Calculated properties

Ag2SrGe2 in #139 by r2SCAN + SOC + Boltzmann transport (remark: the same calculation in r2SCAN missed its lab check) -> electron mean free path at 295 K, as ρλ over the phonon-limited resistivity (along a) 11.9 nm, electron mean free path at 295 K, as ρλ over the phonon-limited resistivity (along c) 13.2 nm, current-weighted electron mean free path at 295 K (along a) 12.5 nm, current-weighted electron mean free path at 295 K (along c) 13.5 nm